Simulation summary

Q: What does HSE06 give for the point defect P(Ga)⁰ (site 2 of 5) in InGa5PAs5 (Cm, #8) (36 atoms per supercell) (remark: doubtful)?
A: The total magnetic moment per cell is 0.000 Bohr magnetons.

Q: What does PBEsol give for the (100) surface plane of ordered Ge0.5Si0.5O2 (Cmmm, #65) (12.3 Å thick layer)?
A: The calculated minimum direct band gap is 2.419 eV.

Q: What does BLYP give for a (001) surface slab of NiCu4 (~11 Å thick ({311} of the parent cubic lattice))?
A: The work function φ is 4.1 eV.

Task: estimate the PBE0@PBE result for KH2PO3S (Cm).
Answer: calculated widest DOS gap near the Fermi level E_F 6.797 eV and calculated occupied-unoccupied gap 6.797 eV